Calculations on the reaction Ni(dmap)2(g) → Ni(s) + Hdmap(g) + CH3N(CH3)CH2C(CH3)O(g) (Hdmap: 1-dimethylamino-2-propanol, dmap: 1-dimethylamino-2-propoxide) with ωB97M-V with measured sublimation enthalpies (remark: this method missed its lab check) yield a reaction enthalpy ΔH at T = 298 K of -0.11 eV.

With CCSD(T) with measured sublimation enthalpies, we obtain for the reaction MoH2Cp2(g) + 5 O2(g) → Mo(s) + 10 CO(g) + 6 H2(g) a reaction enthalpy ΔH at T = 298 K of -14.50 eV.

With ωB97M(2) with measured sublimation enthalpies, we obtain for the reaction Ir(C2H4)2(acac)(g) + 21/4 O2(g) → Ir(s) + 2 C2H4(g) + 4 CO2(g) + CO(g) + 7/2 H2O(g) (acac: acetylacetonate) (remark: the same calculation in ωB97M-V missed its lab check) a reaction enthalpy ΔH at T = 298 K of -21.56 eV.